Compound, Space group, Method, Remark, net magnetic moment μ [μB/atom]
Zn8K3Sb6As2, "I4/mmm, no. 139", r²SCAN+rVV10, -, 0.00
ReNF, "Pnma, no. 62", DFT (r2SCAN), -, 0.00
AlNiCo, "P-3m1, no. 164", DFT (r2SCAN), -, 0.00
InFeNa2O4, "P2/m, no. 10", r²SCAN+U, -, 0.00
In2Rh15La2, "R-3m, no. 166", DFT (r2SCAN), -, 0.00
Os4V3Li, "Im-3m, no. 229", DFT (r2SCAN), -, 0.00
BiLi3SeI4, "P-3m1, no. 164", r²SCAN+D4, -, 0.00
HfThBa2O6, "R-3, no. 148", DFT (r2SCAN), -, 0.00
As2TeSe2, "C2, no. 5", DFT (r2SCAN), -, 0.00
BaRuC2N2, "P2_1/m, no. 11", DFT (r2SCAN), the magnetic order is undecided, 0.09
ammonium chloride, "R3m, no. 160", DFT-PBE, -, 0.00
CuScW2O8, C2/m, DFT (r2SCAN), -, 0.00
GaMn3H, "P4mm, no. 99", DFT (r2SCAN), -, 0.00
mercury difluoride, "P-62m, no. 189", r²SCAN+rVV10, -, 0.00
wurtzite cadmium(II) selenide, "P6_3mc, no. 186", HSEsol, -, 0.00
Li5IO6, "C2/m, no. 12", DFT (r2SCAN), -, 0.00
Bi2AgO2Cl3, "I4/mmm, no. 139", r²SCAN+rVV10, -, 0.00
Fe2GeN3, "C222_1, no. 20", DFT (r2SCAN), -, 0.00
Ni2F5, "C2/c, no. 15", r²SCAN+U, -, 0.00
SrHg2Ge2, I4/mmm, DFT (r2SCAN), -, 0.00
TlInS2, I-4m2, HSEsol, -, 0.00
Zn2Cu5Rh2Sc, "P4/mmm, no. 123", DFT (r2SCAN), -, 0.00
Ni3Th3As4, "I-43d, no. 220", r²SCAN+rVV10, -, 0.00
Ti6Cd13LiCl38, "R-3, no. 148", r²SCAN+U+rVV10, the magnetic order is undecided, 0.22